Calculated properties

Q: What does r²SCAN+U with the gap of VASP's G0W0 from r²SCAN, with independent particles give for TiGeVO6 (space group P4_2nm) (gap: G0W0, wavelength: 193, period: 100, width: 30, height: 150)?
A: The Re(ñ) of the film at 193 nm is 2.24 and the 193 nm k value of the film is 1.07.

Q: What does r²SCAN with the gap of HSE06, with independent particles give for silver tetrathiophosphate (space group I-42m) (gap: HSE06, wavelength: 193, period: 100, width: 30, height: 150)?
A: The Re(ñ) of the film at 193 nm is 2.16 and the 193 nm k value of the film is 1.25.

Q: What does r²SCAN with the gap of G0W0 from r²SCAN, with independent particles give for Al2Ti2TaNbO12 (space group Cm) (gap: G0W0, wavelength: 193, period: 100, width: 30, height: 150)?
A: The Re(ñ) of the film at 193 nm is 2.44 and the 193 nm k value of the film is 1.25.

Q: What does r²SCAN, with independent particles give for pyrite-type nickel disulfide (gap: own, wavelength: 193, period: 100, width: 30, height: 150)?
A: The Re(ñ) of the film at 193 nm is 2.49 and the 193 nm k value of the film is 1.30.

Task: estimate the r²SCAN+rVV10 with the gap of HSE06, with independent particles result for Sc2Te2Se (space group R-3m) (gap: HSE06, wavelength: 193, period: 100, width: 30, height: 150).
Answer: Re(ñ) of the film at 193 nm 1.76 and 193 nm k value of the film 1.24

Task: estimate the r²SCAN+U with the gap of HSE06, with independent particles result for LiCuFeSnS4 (space group I-4) (gap: HSE06, wavelength: 193, period: 100, width: 30, height: 150).
Answer: Re(ñ) of the film at 193 nm 2.33 and 193 nm k value of the film 0.99

Q: What does r²SCAN with the gap of HSE06, with independent particles give for CdZn3Sb8O16 (space group P222) (gap: HSE06, wavelength: 193, period: 100, width: 30, height: 150)?
A: The Re(ñ) of the film at 193 nm is 2.00 and the 193 nm k value of the film is 1.23.

Task: estimate the r²SCAN with the gap of HSE06, with independent particles result for yttrium oxytungstate (space group P2_12_12_1) (gap: HSE06, wavelength: 193, period: 100, width: 30, height: 150).
Answer: Re(ñ) of the film at 193 nm 2.41 and 193 nm k value of the film 1.18

Task: estimate the r²SCAN with the gap of HSE06, with independent particles result for thallous phosphate (space group P6_3) (gap: HSE06, wavelength: 193, period: 100, width: 30, height: 150).
Answer: Re(ñ) of the film at 193 nm 1.85 and 193 nm k value of the film 1.32

Task: estimate the r²SCAN with the gap of HSE06, with independent particles result for gallium titanium vanadium oxide (Ga11Ti2V11O48) (space group P1) (gap: HSE06, wavelength: 193, period: 100, width: 28, height: 150).
Answer: Re(ñ) of the film at 193 nm 2.21 and 193 nm k value of the film 1.17

Task: estimate the r²SCAN with the gap of G0W0 from r²SCAN, with independent particles result for CaY4ReIr2AlH24 (space group R3m) (gap: G0W0, wavelength: 193, period: 100, width: 30, height: 150).
Answer: Re(ñ) of the film at 193 nm 3.00 and 193 nm k value of the film 1.20